First-principles data

Calculations on gaseous C2F5COF (name: pentafluoropropionyl fluoride) with binary-encounter-Bethe (BEB) theory on Hartree-Fock orbitals with an ωB97M-V threshold yield a peak total electron-impact ionization cross section of 10.3 Å². Calculations on the intrinsic I_1 fault on the (0001) plane in Sc [P63/mmc] with r²SCAN (remark: not checked against measurements) yield a fault energy of 90.8 mJ/m² and a fault energy before relaxation of 94.7 mJ/m². With LAK on r²SCAN geometries, we obtain for a Ga atom (bonded to 4 O; 3.15 Å from the defect) at interstitial H (charge -1; as H on metal; nearest metals Ga at 1.6 Å, Ga at 2.5 Å, In at 2.7 Å, Ga at 3.2 Å and Ga at 3.8 Å) in low-density amorphous InGaZnO4 (5.24 g/cm³) (remark: such values missed their lab check; a learned potential made the glass; usually not the lowest form at this charge) a quadrupole coupling C_Q of ⁷¹Ga of -14.4 MHz. With transition-state theory with Eckart tunneling on PBE0-D3(BJ)//ωB97X-D3(BJ), we obtain for the gas-phase abstraction Ir(MeCp)(chd) + CH3 → Ir(cyclo[C(CH2)CHCHCHCH])(chd) + CH4 (chd: 1,3-cyclohexadiene) (remark: not checked against measurements) a log10 of the rate constant in cm³ molecule⁻¹ s⁻¹ (100 °C, high-pressure limit) of -17.2, a log10 of the rate constant in cm³ molecule⁻¹ s⁻¹ (200 °C, high-pressure limit) of -16.6, a log10 of the rate constant in cm³ molecule⁻¹ s⁻¹ (300 °C, high-pressure limit) of -16.1 and a log10 of the rate constant in cm³ molecule⁻¹ s⁻¹ (400 °C, high-pressure limit) of -15.7. With HSE06-D3(BJ)//r²SCAN+rVV10, we obtain for the etch reaction 1/2 Al2O3(s) + 3 CH3OH(g) → Al(OCH3)3(g) + 1.5 H2O(g) of bulk Al2O3 crystal [R-3c] (remark: only r2SCAN+rVV10 has a lab check's verdict) an overall reaction energy per atom removed of 2.59 eV. Calculations on an O atom (bonded to 2 In and 1 Ga at 1.86 to 2.18 Å) in amorphous mixed oxide of indium, gallium and zinc in the atomic proportions 4:2:3 (defect-free, melt-quenched sample 5) with HSE06 on r²SCAN geometries (remark: such values missed their lab check; a learned potential made the glass; the sign means little, as η is near 1) yield a quadrupole coupling C_Q of ¹⁷O of 2.46 MHz. Calculations on an N atom (in a molecule with no bond to the surface; bonded to H and 2 Si; accepting an H bond from O, donating an H bond to O) of intact adsorbed SiMe3(NHSiMe3) on OH-terminated amorphous SiO2 (4.1 OH nm⁻²) (θ = 0.69 nm⁻²) with r²SCAN on r²SCAN+rVV10 geometries (remark: one small patch, and a learned potential made the glass; the surface is metastable, as it has a lower form) yield a Bader charge of N (ground state) of -1.95 e, a Bader charge of N (with the core hole, counting its charge) of -1.54 e and an adsorbate's gain of Bader electrons with the core hole (which overstates the charge transfer) of 0.10. Calculations on Sn_Os at the (0001) I2 stacking fault in Os [P63/mmc] with r²SCAN yield a Bader charge of Sn (on the site nearest the fault plane) of 0.80 e, a distance from Sn to its nearest atom (on the site nearest the fault plane) of 2.789 Å, a Bader charge of Sn (far from the fault) of 0.88 e, a distance from Sn to its nearest atom (far from the fault) of 2.746 Å and a relaxation volume (far from the fault) of 5.2 Å³.